- trigonal MoAlGe in P3212: PBEsol DOS within ~0.4 eV of EF 0.477 states/eV per atom
- rhombohedral Ga5AsSb4 in R3m, Te_Sb defect (site 1 of 4), Te doping level: 25%: r²SCAN DOS within ~0.4 eV of EF 0.263 states/eV per atom
- rhombohedral Mg4GaBi in R-3m, Pb_Bi defect, Pb doping level: 25%: PBE (remark: doubtful: the cell isn't fully relaxed) DOS within ~0.4 eV of EF 0.182 states/eV per atom
- rhombohedral Ni4FeRu3 in R-3m: PBE DOS within ~0.4 eV of EF 1.451 states/eV per atom, spin polarisation near the Fermi level -12.45 %, max. atomic spin moment ms 2.552 μB
- tetragonal Re3MoO12 in P4/mmm, F_O defect (site 4 of 4), substituted fraction x = 1/24: WC DOS within ~0.4 eV of EF 0.222 states/eV per atom
- orthorhombic PtSi in Pnma: PW91 DOS within ~0.4 eV of EF 0.251 states/eV per atom
- V6AlSb in Pm-3, neutral V-on-Sb antisite, 32-atom cell: PBEsol DOS within ~0.4 eV of EF 1.271 states/eV per atom
- tetragonal HgCr2S4 in I41/amd, Sb_Hg defect, substituted fraction x = 1/4: PBEsol (remark: doubtful) DOS within ~0.4 eV of EF 0.191 states/eV per atom, spin polarisation near the Fermi level -4.95 %
- orthorhombic Ti in Cmmm, Hf_Ti defect (14-fold site), +3% (10-10) epitaxial strain, dopant fraction 1/36: r²SCAN DOS within ~0.4 eV of EF 1.028 states/eV per atom
- hexagonal Li2AuP in P63/mmc, Mg_Au defect, Mg doping level: 12.5%: PBE DOS within ~0.4 eV of EF 0.113 states/eV per atom
- tetragonal CuRh2S4 in I41/amd, Ga_Cu defect, substituted fraction x = 1/4: PBE (remark: doubtful) DOS within ~0.4 eV of EF 0.302 states/eV per atom
- trigonal TiMoS2Se2 in P3m1, As_S defect (next to 3 Mo), As doping level: 12.5%: r2SCAN+D3(BJ) DOS within ~0.4 eV of EF 0.371 states/eV per atom
- ScNi2 in Fd-3m, neutral Ni-on-Sc antisite, 24-atom cell: r²SCAN DOS within ~0.4 eV of EF 0.798 states/eV per atom
- Ag6InSn in P4/mmm, Cd substituting for In, 1 in 4: PBEsol DOS within ~0.4 eV of EF 0.295 states/eV per atom
- tetragonal Pt4SiGe3 in I4mm: rSCAN DOS within ~0.4 eV of EF 0.185 states/eV per atom
- 1T-TiSe2, S_Se defect, substituted fraction x = 1/18: rev-vdW-DF2 DOS within ~0.4 eV of EF 0.365 states/eV per atom
- B2 AuZn: PBEsol DOS within ~0.4 eV of EF 0.230 states/eV per atom
- monoclinic Ta2W2GeSi7 in Cm, As_Si defect (site 5 of 7), As doping level: 14.3%: PBE DOS within ~0.4 eV of EF 0.267 states/eV per atom
- trigonal CSi5 in P3m1, Co_Si defect (site 2 of 5), substituted fraction x = 1/20: GFN1-xTB (tight binding) DOS within ~0.4 eV of EF 0.356 states/eV per atom
- monoclinic SnSi4CGe4 in Cm, Si_Ge^{0} defect (site 2 of 4), 30-atom host supercell: vdW-DF-cx DOS within ~0.4 eV of EF 0.111 states/eV per atom
- rhombohedral K4PCl in R-3m, C_P defect, substituted fraction x = 1/4: r²SCAN (remark: doubtful) DOS within ~0.4 eV of EF 0.290 states/eV per atom
- alpha-NiS(11-20) surface in P63/mmc, 6.8 Å thick film: PBEsol DOS within ~0.4 eV of EF 1.028 states/eV per atom
- hexagonal ScHf4AlN2 in P-6m2: PBE+rVV10L DOS within ~0.4 eV of EF 0.642 states/eV per atom
- rhombohedral Sr3LaSi8 in R32, Ga_Si defect (site 1 of 2), substituted fraction x = 1/16: optB88-vdW DOS within ~0.4 eV of EF 0.299 states/eV per atom
- BaAlGe in P-6m2: optB88-vdW DOS within ~0.4 eV of EF 0.539 states/eV per atom
- monoclinic W2Mo2SeTe7 in Pm, Bi_Te defect (site 5 of 7), substituted fraction x = 1/14: rVV10 DOS within ~0.4 eV of EF 0.381 states/eV per atom
- Zr2InC MAX phase: PBEsol DOS within ~0.4 eV of EF 0.339 states/eV per atom
- monoclinic Ni4Si3Ge in Pm, Zn_Si defect (next to 2 Ge and 6 Ni), Zn doping level: 8.33%: PBE DOS within ~0.4 eV of EF 0.276 states/eV per atom
- NbW2MoSe8 in Pmm2, neutral Mo-on-W antisite (site 1 of 2), 24-atom cell: rSCAN (remark: doubtful) DOS within ~0.4 eV of EF 0.258 states/eV per atom
- orthorhombic SnGe in Imm2: r2SCAN+rVV10 DOS within ~0.4 eV of EF 0.075 states/eV per atom
- WP in P-6m2: r²SCAN DOS within ~0.4 eV of EF 0.358 states/eV per atom
- TaWMoN3 in P3m1, neutral Mo-on-W antisite, 24-atom cell: PBEsol DOS within ~0.4 eV of EF 0.463 states/eV per atom